Crystal & Space group & System & Functional & Remark & Result \\
\hline
RhClBr$_{2}$⁻(g) → RhClBr⁻(g) + Br(g) & - & - & ωB97M-V//ωB97X-D3(BJ) & not checked against measurements; a ground state's spin is unsure & ΔE of dissociation at 0 K 2.24 eV \\
cubic titanium nitride (TiN) & Fm-3m & in tension along [100], other stresses relaxed & DFT-r2SCAN & not checked against measurements; approximate; only a few wavevectors were tested & true stress at the onset of the first instability (soft phonon mode) 28.1 GPa; critical engineering tensile strain ε$_{c}$ for the first lattice instability 7.6 % \\